Simulation summary

Q: What does HSE06 give for the (100) CsLiMgS₂ surface [I4̄m2] (d_slab = 8.3 Å)?
A: The electron affinity is 1.77 eV.

Q: What does GGA-PBEsol give for the (110) Sr₂AuSb surface [Fm3̄m] (d_slab = 11.0 Å)?
A: The electron affinity is 2.85 eV.

Task: estimate the rVV10 result for the (001) rock-salt PbPo surface (d_slab = 9.9 Å).
Answer: electron affinity 4.16 eV

Q: What does SCAN+rVV10 give for Te substituting for Se (site 1 of 2) in a sheet of ZrSe2I2 (1 in 12) (remark: doubtful)?
A: The electron affinity is 4.46 eV.

Task: estimate the GGA-PBEsol result for the (010) TlFeBr₃ surface [Pnma] (d_slab = 7.6 Å).
Answer: electron affinity 4.45 eV

Q: What does HSE06 give for a sheet of InNbO3 [R-3] (2 layers)?
A: The electron affinity is 3.09 eV.

Q: What does mTASK give for a (112̄0) slab of CdInSbSe (around 9 Å in thickness, indices relative to the ordered structure's axes, outermost Sb exchanged for P)?
A: The electron affinity is 3.39 eV.

Task: estimate the SCAN+rVV10 result for the (100) Ba₄As₂O surface [I4mm] (d_slab = 5.1 Å).
Answer: electron affinity 1.36 eV

Task: estimate the rVV10 result for the (112̄0) Rb₂NaIrCl₆ surface [P3̄m1] (d_slab = 14.0 Å).
Answer: electron affinity 3.56 eV

Q: What does HISS give for the (100) Ba₂HfSe₄ surface [I4/mmm] (d_slab = 5.1 Å)?
A: The electron affinity is 2.71 eV.

Q: What does r2SCAN+rVV10 give for the (110) Ba₂PoMnO₆ surface [Fm3̄m] (d_slab = 11.6 Å) (remark: not the ground state)?
A: The electron affinity is 3.84 eV.

Task: estimate the GGA-PBEsol result for the (112̄0) B₄PAs₂Sb surface [R3m] (d_slab = 8.5 Å) (remark: doubtful: the cell isn't fully relaxed).
Answer: electron affinity 4.81 eV

Task: estimate the optB88-vdW result for the (001) CsAuSe₂S surface [C2/c] (d_slab = 10.6 Å).
Answer: electron affinity 3.39 eV

Q: What does LDA give for an ultrathin sheet of TaOI₂?
A: The electron affinity is 4.19 eV.

Q: What does WC give for the (110) chalcopyrite CdSiSb₂ surface (d_slab = 9.0 Å)?
A: The electron affinity is 4.27 eV.

Task: estimate the HSE06 result for the (100) PtSnTe surface [Pca2₁] (d_slab = 6.5 Å) (remark: doubtful).
Answer: electron affinity 4.26 eV